Calculated properties

Task: estimate the r2SCAN result for monoclinic hafnium zirconium nitride Hf3Zr2N4(101) (space group C2/m, no. 12).
Answer: H2 adsorption energy ΔE_ads in the molecular state from r2SCAN -0.18 eV

Q: What does r2SCAN give for orthorhombic yttrium nickel silicide YNiSi3(131) (space group Cmmm, no. 65)?
A: The H2 adsorption energy ΔE_ads in the molecular state from r2SCAN is -0.46 eV.

Q: What does r2SCAN give for cubic zirconium zinc nitride Zr3Zn3N(111) (space group Fd-3m, no. 227)?
A: The H2 adsorption energy ΔE_ads in the molecular state from r2SCAN is -0.39 eV.

Task: estimate the r2SCAN result for tetragonal Pr-Ag-Al compound PrAg8Al4(101) (space group I4/mmm, no. 139).
Answer: H2 adsorption energy ΔE_ads in the molecular state from r2SCAN -0.18 eV